We ran HSE06 hybrid DFT on a complex of a N vacancy and Ti incorporated on the Si sublattice in β-Si3N4 (charge -3, spin 1, on the N site with 3 Si at a mean 1.74 Å, about Cs symmetry, nucleus: Ti with 3 N at 2.02 to 2.11 Å and 2 Si at 2.48 Å, part of the defect and with the most spin) (remark: transition-metal guests' couplings missed their lab check; the ground state is unsure; the orbital term is left out, and may be large) and found that its anisotropic HFCC b(⁴⁷Ti) in A∥ = A_iso + 2b is -4.66 MHz.

When an O atom (bonded to 1 In and 3 Zn; 2.92 Å from the defect) at an O vacancy (charge 0; the missing O was bonded to 1 In, 1 Ga and 1 Zn; nearest metals Zn at 1.7 Å, In at 1.8 Å, Ga at 2.4 Å, Zn at 2.9 Å and In at 3.2 Å) in amorphous In-Ga-Zn oxide (In:Ga:Zn = 2:1:2) is calculated with r2SCAN meta-GGA (remark: such values missed their lab check; a learned potential made the glass), the C_Q(¹⁷O) is -2.41 MHz and the asymmetry η_Q of the quadrupole coupling tensor is 0.54.